Simulation summary

Within DFT-r2SCAN, YWN3 (Ama2) is found to have a bulk modulus of 133 GPa.